revPBE run on MoHfAs4 [Cm] (remark: doubtful: it includes the strain energy of another functional's geometry) finished: formation energy per atom = -0.4 eV atom⁻¹
GFN1-xTB (tight binding) run on TaSi3C4 [P3m1], -1.6% uniaxial strain along [0001] finished: theoretical VBM–CBM gap = 0.0 eV
LDA run on Ta3Si3CGe5 [P3m1] finished: formation energy per atom = 0.4 eV atom⁻¹
r2SCAN+rVV10 run on SnGe2Sb2Te6 [R3m] finished: average volume per atom = 31 Å3/atom
r2SCAN run on MgCdS2 [P-6m2] (remark: doubtful: it includes the strain energy of another functional's geometry) finished: formation energy per atom = -1.0 eV atom⁻¹
PBEsol run on NbSe2F [Amm2] finished: average volume per atom = 26 Å3/atom
LDA run on Ga6Ir6Mg [P6/mmm] (remark: doubtful: it includes the strain energy of another functional's geometry) finished: formation energy per atom = -0.3 eV atom⁻¹
PBE run on RuPt5Ge2Si [Pm], under biaxial strain of -2% in the (100) plane finished: maximum first-shell bond length around silicon = 2.593 Å, εzz (z normal to the (100) plane) = 2.994 %
PBEsol run on Al3P2As [Imm2], uniaxially strained by -1% along [001] finished: average volume per atom = 21 Å3/atom
PBEsol run on Mo2W2NbTa [Amm2] finished: maximum first-shell bond length around tantalum = 2.788 Å
PW91 run on cubic BaZrO3 [Pm-3m] finished: CBM effective mass = 0.51 m₀
PBEsol run on Ta3Hf2N5 [R-3m] finished: D(E) averaged from about 0.2 eV below to about 0.2 eV above EF = 0.399 states/eV per atom